Formula	Space group	System	Functional	Remark	Result
Mg3NiFe2O4(BO3)2	Pbam	-	r²SCAN+U	the magnetic order is undecided	maximum local moment m_max 3.98 μB; magnetization 0.14 T; energy change from FM to the most stable non-FM ordering -5 meV per magnetic atom
CrTiN	P4/nmm	double counting: fixed, bands: pbesol, kelvin: 600	PBEsol+DMFT at 600 K with a fixed double counting	-	magnetic-ion share of the DMFT DOS at the gap edge where that share is smaller (0 if gapless or if a wide band sets the gap) 0.00 %
BaZn4O5	Pca21	-	r²SCAN	-	mass density 5.80 g/cm3; formation energy ΔE_cp relative to the most competing phases 38 meV per atom; cohesive energy 4.06 eV per atom
PSe2	P21	-	HSE	-	calculated direct gap E_g^dir 1.69 eV
tetragonal sodium thioantimonate (101) surface	P-421c	alternative termination	r²SCAN	-	surface energy γ 0.41 J m-2
MoMnGa8	Pm-3m	-	r²SCAN	-	mass density 6.40 g/cm3; formation energy ΔE_cp relative to the most competing phases 0 meV per atom; cohesive energy 3.31 eV per atom; N(E_F) 0.15 per eV per atom
Mg3VO4	P2/c	-	r²SCAN+U, under hydrostatic pressure	-	B (hydrostatic compression) 171 GPa
Cs4K4CrO5(N3)3F	P1	-	r²SCAN+rVV10	-	total magnetic moment per atom 0.00 μ_B/atom
ordered CdSe0.8S0.2	P3m1	-	r²SCAN+rVV10	-	total magnetic moment per atom 0.00 μ_B/atom
LiCu2NbS4	I-4	-	HSE	-	calculated direct gap E_g^dir 3.13 eV
Cr2CAs	R-3m	-	r²SCAN	-	heat of formation -0.09 eV per atom
Co2FeOsO6	R3	-	r²SCAN+U	-	bulk modulus 203 GPa